First-principles data

cubic perovskite O3SrTa (space group Pm-3m) | SCAN | calculated band gap 0.00 eV